Ta7Ir6 in R-3m, No. 166, (10-11) surface plane, slab thickness = 13.4 Å by DFT-PBEsol → specific surface energy 3.1 J m⁻²
NiNbO4 in I41md, No. 109, (110) surface plane, slab thickness = 9.3 Å by MACE-MPA-0 (machine-learned potential) → specific surface energy 0.7 J m⁻²